DFT results

Crystal, Theory, Remark, Shortest interatomic distance to Mo at the equilibrium adsorption site (lowest in energy) [Å], "Height h at the preferred adsorption site, above the top atom of the clean surface [Å]", net Bader charge at the lowest-energy adsorption site [e], Magnitude of the Hirshfeld atomic spin population N↑ − N↓ of the adatom at the minimum-energy site [Bohr magnetons]
single adatom of Cu on Mo(110) with one quarter of its top-layer sites taken by Ti, r2SCAN+rVV10, the added element's arrangement is assumed, 2.54, 1.84, -0.34, 0.00